Calculated properties

At the r2SCAN molecular dynamics level, the recoil ejection of GeH2 from the surface of Si0.5Ge0.5(100)-(2×1), with one H on each dimer atom, then modified (added HF: 0.8 per nm²) (kick along the outward normal to the group GeH2 as a whole, which has 1 Ge-Si and 1 Ge-Ge bonds to the surface and whose Ge lies 1.38 Å below the highest atom, 1.22 nm² cell at 0 K, one trajectory after a recoil of 5.391 eV) shows a GeH2 displacement along the outward normal at t = 14.8 fs of 0.54 Å, a GeH2 displacement along the outward normal at t = 29.8 fs of 1.01 Å, a GeH2 displacement along the outward normal at t = 50.8 fs of 1.51 Å, a GeH2 displacement along the outward normal at t = 85.3 fs of 2.01 Å, a GeH2 displacement along the outward normal at t = 154.3 fs of 2.51 Å and a GeH2 displacement along the outward normal at t = 289.3 fs of 3 Å.